First-principles data

r2SCAN+D3(BJ) gives CsRbSn2O3 (space group R-3m) (-0.8% biaxial strain in the (10-10) plane) an E_strain of 0.613 meV atom⁻¹ and an avg. in-plane stress (+ = tension) of -0.510 GPa. SevenNet-0 (machine-learned potential) gives CaCuO2 (space group P4/mmm) (+2% uniaxial strain along [100]) an E_strain of 2.645 meV atom⁻¹ and an axial stress under uniaxial loading (tensile positive) of 3.472 GPa. Tersoff (force field) gives zinc-blende SiGe (space group F-43m) (+2.25% uniaxial strain along [110]) an E_strain of 4.858 meV atom⁻¹ and an axial stress under uniaxial loading (tensile positive) of 3.259 GPa. PET-OMat-S (machine-learned potential) predicts that NiCoIn₂Sb₂ (space group R3m) (-1% (101̄0) biaxial strain) has an E_strain of 1.756 meV atom⁻¹ and an avg. in-plane stress (+ = tension) of -1.389 GPa. GGA-PBEsol predicts that SiO2 (space group P21/c) (-0.8% biaxial strain in the (001) plane) has an E_strain of -0.232 meV atom⁻¹ and an avg. in-plane stress (+ = tension) of -0.085 GPa. PET-OMAD-S (machine-learned potential) gives tetragonal lead(II) titanate (space group P4mm) (+2.25% shear, axes [001] and [100]) an E_strain of 1.097 meV atom⁻¹ and a shearing stress (τ) of 1.238 GPa. SevenNet-0 (machine-learned potential) predicts that titanium orthosilicate (space group I4̄) (+2% (001) biaxial strain) has an E_strain of 4.164 meV atom⁻¹ and an avg. in-plane stress (+ = tension) of 1.603 GPa. PET-OMAD-S+D3(BJ) (machine-learned potential) gives B₄PAsSb₂ (space group R3m) (uniaxially strained by +1% along [112̄0], zero transverse strain) an E_strain of 1.165 meV atom⁻¹ and an axial stress under uniaxial loading (tensile positive) of 2.438 GPa. HSE gives TaYAs (space group I4/mmm) (+2.25% equibiaxial strain in (001), other strain components zero) an E_strain of 19.60 meV atom⁻¹ and an avg. in-plane stress (+ = tension) of 6.418 GPa. PET-OMAD-S (machine-learned potential) predicts that Ga₃InAs₄ (space group Pmm2) (-0.5% (010) biaxial strain) has an E_strain of 0.495 meV atom⁻¹ and an avg. in-plane stress (+ = tension) of -0.642 GPa. SevenNet-0 (machine-learned potential) predicts that Al₃Au₄ (space group I4/mmm) (+5.4% shear, axes [110] and [001]) has an E_strain of -4.467 meV atom⁻¹ and a shearing stress (τ) of 0.028 GPa. DFT-LDA gives Mo₃SSe₄Te (space group Cm) (-3.6% equibiaxial strain in (100), other strain components zero) an E_strain of 31.71 meV atom⁻¹ and an avg. in-plane stress (+ = tension) of -7.690 GPa. HSEsol gives NiCu₅Pt₂ (space group I4/mmm) (+1% (100) biaxial strain) an E_strain of 2.259 meV atom⁻¹ and an avg. in-plane stress (+ = tension) of 2.946 GPa. HSE gives FeMn₃Hf₂ (space group R3̄m) (ε_[0001] = +1%, uniaxial) (remark: doubtful) an E_strain of 1.202 meV atom⁻¹ and an axial stress under uniaxial loading (tensile positive) of 1.913 GPa. r²SCAN gives CdZnIn4O8 (space group R3m) (+1.6% biaxial strain in the (0001) plane) an E_strain of 5.394 meV atom⁻¹ and an avg. in-plane stress (+ = tension) of 4.024 GPa. PET-OMAD-S (machine-learned potential) gives ScZrY₂P₂ (space group Immm) (-0.8% (001) biaxial strain) an E_strain of 1.362 meV atom⁻¹ and an avg. in-plane stress (+ = tension) of -1.379 GPa.